Simulation summary

Task: estimate the HSE06 on r²SCAN geometries result for a Zn atom (bonded to 4 O at 1.93 to 2.06 Å) in amorphous InGaZnO4 (defect-free, quenched sample 1) (remark: such values missed their lab check; a learned potential made the glass).
Answer: zinc-67 quadrupolar coupling C_Q -21.3 MHz